{"formula": "Sc5Hf3N8", "sg": "R-3m", "case": "Hf–Sc antisite pair, charge: 0", "xc": "r²SCAN", "swap energy ΔE_swap for two nearby atoms [eV]": 0.06}